DFT results

At the r²SCAN+rVV10 level, a ferroelectric Pca2_1 Hf0.5Zr0.5O2(001) film sandwiched between W(110) electrodes under short-circuit conditions (8-cation-layer monodomain film, cation-ordered, sharp interfaces, bcc W electrodes strained to the film lattice, 1/2 excess N per terminal cation at the top interface, P referenced to cubic fluorite and directed away from the top electrode) (remark: not checked against measurements) shows an out-of-plane electric field in the film (negative if it opposes the polarization) of 1.8 MV/cm.
According to RPBE on r²SCAN+rVV10 geometries, a shorted capacitor of wurtzite Al0.86B0.14N (0001) between Si-ended NiSi2(111) electrodes (8 cation planes thick, ordered alloy with zigzag chains of the rarer cation, fluorite-type NiSi2 strained to fit the film, abrupt single-domain model) (remark: not checked against measurements; the electrode is strained by up to 5.8%; an electrode reconstructed) has an out-of-plane electric field in the film (negative if it opposes the polarization) of 3.8 MV/cm.
At the LDA on r²SCAN+rVV10 geometries level, the Mo(110)/w-Al0.67Sc0.33N(0001)/Mo(110) capacitor in short circuit (8 cation planes thick, ordered alloy with zigzag chains of the rarer cation, bcc Mo strained to fit the film, single domain, with 1/3 F added for each outermost cation at its top interface, polarized away from the top interface) (remark: not checked against measurements; an interface reacted) shows an out-of-plane electric field in the film (negative if it opposes the polarization) of 1.5 MV/cm.
According to PBEsol in Quantum ESPRESSO on r²SCAN+rVV10 geometries, an orthorhombic (Pca2_1) ZrO2(001) ferroelectric capacitor with N-terminated WN(0001) electrodes at zero bias (thickness 8 cation planes, NiAs-structured WN strained in plane to the ferroelectric, atomically sharp interfaces, monodomain, polarization with respect to the cubic fluorite phase) (remark: not checked against measurements; the electrode is strained by up to 6.8%; an electrode reconstructed) has an out-of-plane electric field in the film (negative if it opposes the polarization) of 11.5 MV/cm.
According to LDA on r²SCAN+rVV10 geometries, the Ni(001)/w-AlN(0001)/Ni(001) capacitor in short circuit (8 cation layers, fcc nickel pseudomorphic to the film, single ferroelectric domain, abrupt junctions) (remark: not checked against measurements; the electrode is strained by up to 5.8%) has an out-of-plane electric field in the film (negative if it opposes the polarization) of 0.5 MV/cm.
At the r²SCAN+rVV10 level, a shorted capacitor of polar (Pca21) Hf0.5Zr0.5O2 (001) between Ti-ended TiB2(0001) electrodes (8 cation planes thick, ordered alloy, AlB2-type TiB2 strained to fit the film, abrupt single-domain model, polarization counted from cubic fluorite) (remark: not checked against measurements; a band edge is near the Fermi level in r2SCAN+rVV10, so carriers may spill into the film) shows an out-of-plane electric field in the film (negative if it opposes the polarization) of -4.0 MV/cm.
At the TASK on r²SCAN+rVV10 geometries level, a slab of Pca2_1 Hf0.5Zr0.5O2(001) in contact on both sides with the Si face of short-circuited CoSi2(001) electrodes (ordered-alloy film of 10 cation layers, fluorite-structure CoSi2 strained to the film lattice, monodomain with sharp interfaces, polarization relative to the cubic fluorite phase) (remark: not checked against measurements; the electrode is strained by up to 5.1%) shows an out-of-plane electric field in the film (negative if it opposes the polarization) of 0.2 MV/cm.
According to LDA on r²SCAN+rVV10 geometries, a short-circuited Hf(0001)/wurtzite ZnO(0001)/Hf(0001) capacitor (film 8 cation planes thick, hcp Hf electrodes strained to fit it, single polarization domain) (remark: not checked against measurements; an interface reacted; sensitive to the k-mesh; a band edge is near the Fermi level in r2SCAN+rVV10, so carriers may spill into the film) has an out-of-plane electric field in the film (negative if it opposes the polarization) of 1.3 MV/cm.